{"compound": "LaNdIn2O2", "space_group": "Imma", "method": "HSE", "remark": "doubtful: it includes the strain energy of another functional's geometry", "energy of mixing from LaInO and NdInO in the P4/nmm structure [meV/atom]": -81.96}